Sc4Se2TeS3, sheet; PBE (remark: doubtful: it includes the strain energy of another functional's geometry); enthalpy of mixing from the two-dimensional end members Sc2SeTe2 and Sc2SeS2 of the same structure type 4.121 meV atom⁻¹
Sc6Se3Te4S2, two-dimensional structure; PET-OMAD-S+D3(BJ) (machine-learned potential) (remark: doubtful: the cell and its end members may not have kept one structure); enthalpy of mixing from the two-dimensional end members Sc2SeTe2 and Sc2SeS2 of the same structure type 27.54 meV atom⁻¹
Sc6Se3Te2S4, sheet; PBE (remark: doubtful: it includes the strain energy of another functional's geometry); enthalpy of mixing from the two-dimensional end members Sc2SeTe2 and Sc2SeS2 of the same structure type 31.87 meV atom⁻¹
Sc2SeTeS, sheet; LAK (remark: doubtful: it includes the strain energy of another functional's geometry); enthalpy of mixing from the two-dimensional end members Sc2SeTe2 and Sc2SeS2 of the same structure type 46.66 meV atom⁻¹